Calculated properties

1. MnP-type GePt (100) surface, 11.5 Å film: DFT (LDA) density of states within about 0.2 eV of the Fermi level 0.346 states/eV per atom
2. NTi (001) surface, 4.2 Å film: PW91 density of states within about 0.2 eV of the Fermi level 0.570 states/eV per atom
3. Au, (111)-cut slab, about 12 Å thick, with Ni for the outermost Au: DFT-PBEsol density of states within about 0.2 eV of the Fermi level 1.616 states/eV per atom, spin polarisation near the Fermi level -76.56 %, largest spin moment on one atom 0.648 μB
4. Pt2SSe2Te (P3m1), 2D form, 3 layers: vdW-DF-cx density of states within about 0.2 eV of the Fermi level 0.253 states/eV per atom
5. MgAgSb (F-43m), (110) surface, 11.4 Å film: DFT-PBEsol density of states within about 0.2 eV of the Fermi level 0.176 states/eV per atom
6. MnS2 (001) surface (Pa-3), 11.0 Å film: DFT-PBE density of states within about 0.2 eV of the Fermi level 0.529 states/eV per atom, spin polarisation near the Fermi level -93.75 %, largest spin moment on one atom 2.845 μB
7. hexagonal close-packed Ag (11-20) surface, 4.3 Å film: BLYP (remark: doubtful) density of states within about 0.2 eV of the Fermi level 0.224 states/eV per atom
8. MoN2V (10-10) surface (P-3m1), 9.6 Å film: DFT (LDA) density of states within about 0.2 eV of the Fermi level 0.491 states/eV per atom
9. Ru3Sb (Pm-3m), (111) surface, 9.0 Å film: DFT-PBEsol density of states within about 0.2 eV of the Fermi level 1.619 states/eV per atom
10. rock-salt AsIn (001) surface (Fm-3m), 8.6 Å film: DFT (LDA) density of states within about 0.2 eV of the Fermi level 0.640 states/eV per atom
11. CoSbTa (110) surface (F-43m), 10.5 Å film: DFT-PBE (remark: doubtful) density of states within about 0.2 eV of the Fermi level 0.474 states/eV per atom
12. MoReS4 (Pm): PBE+SOC density of states within about 0.2 eV of the Fermi level 0.469 states/eV per atom